Calculated properties

Compound & Theory & Remark & Result \\
\hline
one Zr atom on a substrate-free 1T-PtS2 single layer with an isolated S vacancy in the upper atomic plane of S & HSE06+rVV10 on r2SCAN+rVV10 geometries & not checked against measurements; assumes that the spin changes freely; at its deepest site the atom has taken the place of one Pt, which it pushed off; a lower state that displaces an atom of the sheet isn't counted & through-sheet diffusion barrier from the deepest site 3.32 eV \\
single Ta atom on free-standing monolayer 1H-MoSe2 with a V_MoSe3 vacancy complex (one Mo and three neighbouring Se, cut from the upper face) & r2SCAN+rVV10 & not checked against measurements; leaving the opening costs more & through-sheet diffusion barrier from the deepest site 1.28 eV \\
one Br atom on free-standing monolayer h-BN with a four-atom hole (one N and its three neighbours) & r2SCAN+rVV10 & r2SCAN+rVV10 missed the one such barrier measured; bonds of the sheet break open; the top is no saddle, but the path's highest minimum; only between two bound sites, not for getting free; leaving the opening costs more & penetration barrier relative to the lowest-energy binding site 0.92 eV \\
Sc adatom on free-standing 1H-MoTe2 monolayer with a Mo monovacancy & RPBE on r2SCAN+rVV10 geometries & not checked against measurements; leaving the opening costs more & through-sheet diffusion barrier from the deepest site 4.34 eV \\